Simulation summary

- bare tungsten(110), trichloro(cyclopentadienyl)hafnium adsorbed on a full inhibitor layer of acetic acid (bound by AcOH → C2H3O2* + ½ H2; 7.4 per nm²), 1.48 nm² periodic slab, gas held at 10 Pa: transition-state theory on r²SCAN+rVV10 (remark: not checked against measurements; with estimated vibrations) log10 of the equilibrium fractional coverage by the intact molecule, ignoring reactions (250 °C) -9.1
- a-SiO$_{2}$ with an OH site density of 4.1 sites/nm², RuO4 adsorbed on a full inhibitor layer of methanesulfonic acid (bound by MeSO3H + OH* → CH3SO3* + H2O; 3.4 per nm²), 1.45 nm² periodic slab, gas held at 10 Pa: transition-state theory on rev-vdW-DF2//r²SCAN+rVV10 (remark: not checked against measurements; one patch of a glass that a learned potential made; the slab has a lower form; with estimated vibrations) log10 of the equilibrium fractional coverage by the intact molecule, ignoring reactions (250 °C) -8.4
- bare ruthenium(0001), methoxo(methyl)bis(methylcyclopentadienyl)hafnium adsorbed on a full inhibitor layer of acetic acid (bound by AcOH → C2H3O2* + ½ H2; 7.6 per nm²), less one molecule per cell,, 1.57 nm² periodic slab, gas held at 10 Pa: transition-state theory on optB88-vdW//r²SCAN+rVV10 (remark: not checked against measurements; with estimated vibrations) log10 of the equilibrium fractional coverage by the intact molecule, ignoring reactions (250 °C) -7.9
- a-Al$_{2}$O$_{3}$ with an OH site density of 7.2 sites/nm², butylamine adsorbed, 1.11 nm² periodic slab, gas held at 10 Pa: transition-state theory on r²SCAN+rVV10 (remark: not checked against measurements; one patch of a glass that a learned potential made; the slab has a lower form) log10 of the equilibrium fractional coverage by the intact molecule, ignoring reactions (250 °C) 0.0
- β-Si3N4(0001) with 6.0 Si-H and 6.0 NH per nm², aniline adsorbed, 1.50 nm² cell, gas at 10 Pa: transition-state theory on HSE06-D3(BJ)//r²SCAN+rVV10 (remark: not checked against measurements) log10 of the equilibrium fractional coverage by the intact molecule, ignoring reactions (250 °C) -6.4
- clean TiN(100), tricarbonyl(2,3-dimethylbutadiene)ruthenium adsorbed on a full inhibitor layer of ethanol (bound by EtOH → C2H5O* + ½ H2; 6.7 per nm²), 1.78 nm² periodic slab, gas held at 10 Pa: transition-state theory on rev-vdW-DF2//r²SCAN+rVV10 (remark: not checked against measurements; with estimated vibrations) log10 of the equilibrium fractional coverage by the intact molecule, ignoring reactions (250 °C) -11.8
- bare copper(111), tricarbonyl(trimethylenemethane)ruthenium adsorbed on a full inhibitor layer of benzenethiol (bound by PhSH → C6H5S* + ½ H2; 5.4 per nm²), less one molecule per cell,, 1.48 nm² periodic slab, gas held at 10 Pa: transition-state theory on r²SCAN+rVV10 (remark: not checked against measurements; with estimated vibrations) log10 of the equilibrium fractional coverage by the intact molecule, ignoring reactions (250 °C) -10.2